DFT results

Within r2SCAN with half a core hole, an O atom (neighbours Zn at 1.93 Å (which has 4 O), Zn at 1.95 Å (4 O), Zn at 2.17 Å (4 O), In at 2.20 Å (5 O); 2.61 Å from the defect) at an O vacancy (charge +2; the missing O was bonded to 1 In and 3 Zn; nearest metals In at 1.9 Å, Zn at 2.2 Å, Zn at 2.6 Å, Zn at 3.0 Å and Zn at 3.3 Å) in amorphous In-Zn oxide (In:Zn = 1:1) (remark: such values missed their lab check; a learned potential made the glass; includes a lasting rearrangement of the glass) is found to have a ΔE_onset (O K-edge XAS, relative to the same atom without the defect) of 0.55 eV and a shift of the intensity-weighted mean energy of the O K-edge absorption vs. the same atom with the defect absent of 0.16 eV. Within r²SCAN, an O atom (bonded to 1 Ga and 2 Zn; 3.09 Å from the defect) at an O vacancy (charge 0; the missing O was bonded to 1 Ga and 3 Zn; nearest metals Ga at 1.4 Å, Zn at 1.6 Å, Zn at 2.2 Å, Zn at 2.3 Å and Zn at 3.2 Å) in amorphous gallium zinc oxide with an atomic Ga:Zn ratio of 1:2 (remark: such values missed their lab check; a learned potential made the glass) is found to have a ¹⁷O NMR quadrupolar coupling parameter C_Q of 4.92 MHz and a quadrupolar asymmetry parameter ηQ of 0.79. Within harmonic transition-state theory on rev-vdW-DF2, the reaction ZrBr* + H* → Zr* + HBr* on Si-terminated ZrSi2(021) (axes c < a < b) (remark: this method missed its lab check on barriers; the path's real top is probably higher; probably too high; only an estimate, as no saddle converged) is found to have a log10 of the site-normalized forward rate constant in s⁻¹ at unit coverages, 200 °C of -14.3, a log10 of the site-normalized forward rate constant in s⁻¹ at unit coverages, 300 °C of -9.3 and a log10 of the site-normalized forward rate constant in s⁻¹ at unit coverages, 400 °C of -5.8. atomic N adsorbed on diamond(111), with one H on each top C atom (coverage 1.14 per nm², reacted: NH (with H from the surface, on C)) was studied in rev-vdW-DF2//r2SCAN+rVV10 (remark: not checked against measurements; other products may be lower), where its adsorption energy of the reacted state relative to the gas-phase molecule (negative if exothermic) equals -3.03 eV. Within rev-vdW-DF2, the reaction Rh(MeCp)(chd)(g) + 33/2 O3(g) → Rh(s) + C6H6(g) + 6 CO2(g) + 33/2 O2(g) + 9/2 H2O(g) (chd: 1,3-cyclohexadiene) (remark: this method missed its lab check, putting depositions too far uphill) is found to have a reaction energy from total electronic energies of -56.49 eV, a Gibbs free energy change at 200 °C for gaseous reactants and products each at 1 bar of -63.51 eV, a Gibbs free energy change at 300 °C for gaseous reactants and products each at 1 bar of -65.03 eV and a Gibbs free energy change at 400 °C for gaseous reactants and products each at 1 bar of -66.51 eV. Within HSE06 + transition-state theory with a kT/h prefactor, an unsaturated bond on a Ge atom bonded to three other Ge atoms, close to the interface of GeO2 on Ge(001) (1.5 Å into the Ge from interface 2, total charge 0, reaction: Ge-H + HF → Ge-F + H2) (remark: one path at one site in one model; the reactants have a lower arrangement; not checked against measurements) is found to have an order of magnitude, log10(k/s⁻¹), of the forward rate with zero-point vibrational energy correction at 125 °C of -8.3 and an order of magnitude, log10(k/s⁻¹), of the forward rate with zero-point vibrational energy correction at 400 °C of 0.6. Au on a lattice site complexed with the Fe interstitial in Si (charge 0, spin 3/2, about Cs symmetry, nucleus: Si with 3 Si at 2.34 to 2.39 Å, 1 Au at 2.47 Å and 1 Fe at 2.57 Å, 2.57 Å from the atom with the most spin, mean of 2 alike) was studied in DD-PBE0 on HSE06 geometries, where its atomic spin population (Voronoi partitioning) equals 0.004 electrons. Within PBEsol, the band of the Mo-N stretch of N bonded to two C and Mo (3 modes per cell) at the reacting site before the step O-Mo(NMe2)3* → O-MoH(NMe2)2* + MeN=CH2 (earlier: Mo(NMe2)4 binds at O-H and loses NMe2 as HNMe2) on α-cristobalite SiO2(101) with 4.9 single silanols per nm² (1.6 nm² cell) (remark: not checked against measurements; less sure, as it couples to atoms that were held) is found to have a surface-normal component of the infrared intensity per cell of 15 km/mol. Sr on Ga's site in beta-Ga2O3 [C2/m] (charge +2, spin 3/2, on the Ga site with 6 O at a mean 2.00 Å, about Cs symmetry, nucleus: O with 2 Ga at 1.87 Å and 1 Sr at 2.34 Å, 3.82 Å from the atom with the most spin) was studied in HSE06 (remark: a lower, rearranged state exists; a state with opposed spins is lower; the ground state is unsure; the sign means little, as η is near 1), where its CQ(¹⁷O) equals -7.11 MHz and its electric field gradient asymmetry parameter equals 0.92. Interstitial Li at the core of the basal 90° Shockley partial dislocation with C core atoms in SiC [P63mc] (4H polytype, Burgers vector 1/3⟨1-100⟩, line along ⟨11-20⟩, glide plane (0001), core structure: glide set, with the single-period reconstruction, one defect per 12.3 Å of line) was studied in r²SCAN (remark: not checked against measurements), where its core-site defect level (+1/-1) above bulk Ev equals 1.62 eV. Ca incorporated on the Ga sublattice in GaN (charge 0, spin 1/2, about Cs symmetry, nucleus: Ga with 4 N at 1.94 to 1.96 Å, 3.4 Å from the atom with the most spin, mean of 2 alike) was studied in r2SCAN on HSE06 geometries (remark: the sign means little, as η is near 1), where its nuclear quadrupole coupling constant (NQCC) of gallium-69 equals -4.84 MHz. Within r2SCAN+rVV10, the band of the antisymmetric Hf-O stretch of O bonded to three Hf and W (mixed with the Hf-F stretch of F bonded to Hf and W; one mode per cell) at the reacting site after the step O-H* + WF6 → O-WF5* + HF on hydroxylated monoclinic HfO2(-111) slab carrying 2.3 bridging and 2.3 terminal OH groups per square nanometer (1.3 nm² cell) (remark: other bonds also changed, which the equation doesn't show; the product may have lower forms) is found to have an average interatomic distance in the bonds that stretch of 2.284 Å, a Cartesian interatomic force constant along the bond of 0.9 eV/Å² and a weight of the assigned motion in the band of 68 %. C on N's site next to Li on Al's site in wurtzite AlN [P63mc] (charge -2, spin 1/2, about C3v symmetry, nucleus: N with 3 Al at 1.82 to 1.83 Å and 1 Li at 1.99 Å, 3.33 Å from the atom with the most spin, mean of 3 alike) was studied in HSE06, where its ¹⁴N isotropic hyperfine coupling constant equals 3.00 MHz, its ¹⁴N anisotropic hyperfine constant b (A∥ = a + 2b) equals 0.98 MHz, its e²Qq/h (¹⁴N) equals -0.64 MHz, its electric field gradient asymmetry parameter equals 0.50, its atomic spin population (Voronoi partitioning) equals 0.017 electrons and its integrated s spin density inside the atomic PAW sphere equals 0.001 electrons. Within optB88-vdW//rev-vdW-DF2, the reaction CH3OH* → CH3O* + H* on Si/Ti-terminated Ti5Si3(0001) (remark: the same calculation in rev-vdW-DF2 missed its lab check; the program warned about an electronic state; the saddle is mainly another motion than the bond's breaking) is found to have a forward activation barrier from the adsorbed reactant of 0.18 eV and an apparent activation barrier, referenced to the gas-phase reactant of -0.92 eV. initially bare Nb(110), after adsorbing 9.8 F per nm² (0.92 nm² cell) was studied in r2SCAN+rVV10 (remark: from a provisional projection), where its pre-modification mean ICOHP of the Nb-Nb back bonds that survive, at surface Nb that becomes bonded to 2 added F equals -2.13 eV and its mean ICOHP of the intact Nb–Nb back bonds after modification, for surface Nb bonded to 2 added F equals -1.91 eV. a free-standing (001) film of 6 cation layers cut from polar orthorhombic (Pca21) Hf0.5Zr0.5O2 (polar axis c, Hf and Zr in alternate planes, 1×2 cell, with 2 × (OH⁻ added on the positive face and H⁺ added on the negative face), doped with 1 Ba for Hf and 1 O vacancy per 53 Å² cell, dopants in the outermost cation layer at the polarization's negative face) was studied in r2SCAN on r2SCAN+rVV10 geometries (remark: not checked against measurements), where its solution energy per Ba from rock-salt (B1) BaO, precipitating monoclinic HfO2 equals -2.083 eV per Ba.